Crystal  Symmetry  Case  Functional  Remark  Surface energy per unit area [J m-2]  measured
Bi3OTe3  P63/m, #176  (20-21) surface plane  r²SCAN+rVV10  -  0.4  -
hcp Fe  P63/mmc  (10-12) surface  r2SCAN meta-GGA  perhaps lowered by a distortion  1.6  Fe (phase not stated): mean surface energy 2.1 J/m² (generally measured just below melting point)
barium platinum gold oxide (Ba23Pt11Au2O36)  Pm, #6  (001) surface plane  r2SCAN meta-GGA  -  0.5  -
cubic spinel Zn2GeO4  Fd-3m  (100) surface  r2SCAN meta-GGA  -  1.1  -
calcium thallium indium nitride (Ca2Tl3InN)  P3m1, #156  (01-11) surface plane  r²SCAN+rVV10  -  0.6  -
yttrium scandium platinum phosphide (Y2ScPt7P3)  I-4m2, #119  (001) surface plane  r2SCAN meta-GGA  -  1.5  -
Y4Sb3O  I-42d, #122  (100) surface plane  r2SCAN meta-GGA  -  0.7  -
calcium mercury molybdenum oxide (CaHgMo2O8)  I-4, #82  (001) surface plane  r2SCAN meta-GGA  -  0.5  -
monoclinic LaTaO4  P21/c  (001) surface  r2SCAN meta-GGA  -  1.0  -
technetium silicide (TcSi)  Pm-3m, #221  (211) surface plane  r2SCAN meta-GGA  -  2.2  -
barium zinc sulfide (BaZnS2)  Pnma, #62  (012) surface plane  r2SCAN meta-GGA  -  0.5  -
LiGdH2O  Pnma  (001) surface  r2SCAN meta-GGA  -  0.8  -
CsZn4Ga3Al2Te3Se9  P1  (101) surface  r²SCAN+rVV10  -  0.6  -
Sc9Sn2N8  P-3m1  (0001) surface  r²SCAN+rVV10  -  0.9  -
alpha-Ta2C  -  (01-11) surface plane  r2SCAN meta-GGA  -  2.7  -
gadolinium manganese gallium oxide (Gd8MnGa7O24)  P21/c, #14  (100) surface plane  r2SCAN meta-GGA  -  1.4  -
scandium titanium molybdenum nitride (Sc3Ti4MoN8)  R-3m, #166  (01-12) surface plane  r2SCAN meta-GGA  -  1.4  -
rubidium protactinium oxide (RbPaO3)  Pm-3m, #221  (100) surface plane  r²SCAN+rVV10  -  1.2  -
CuAl2PN4  I-42m  (213) surface  r²SCAN+rVV10  may be polar  2.8  -
BaO3  P-421m  (201) surface  r²SCAN+rVV10  may be polar  0.8  -
AgSbO3  F-43m, #216  (331) surface plane  r2SCAN meta-GGA  may be polar  1.3  -
Ga7AlSb8  F-43m  (100) surface  r²SCAN+rVV10  -  0.9  -
rubidium tin oxide (Rb2SnO3)  Cmcm, #63  (100) surface plane  r2SCAN meta-GGA  -  0.4  -
gallium tin tantalum oxide (GaSnTaO6)  P42nm, #102  (110) surface plane  r2SCAN meta-GGA  -  1.1  -